Calculated properties

* SnFe3 (space group Fm-3m), Fe_Sn× defect, Sn-rich limit, 32-atom supercell: DFT-LDA (remark: doubtful: it includes the strain energy of another functional's geometry) ΔEf 0.2 eV
* Ga2NP (11-20) surface (space group P3m1), d_slab = 7.0 Å: WC (remark: doubtful: it includes the strain energy of another functional's geometry) surface energy σ 0.5 J m⁻²